DFT results

- O at the Σ19 (116) symmetric tilt grain boundary about [1-10] in bcc W, one solute atom per 0.62 nm²: r2SCAN meta-GGA (remark: not checked against measurements; the host has moments that may be an artifact) E_FS^seg (interstitial site in bulk W, solute unmoved by the cleavage, negative = binding) -5.03 eV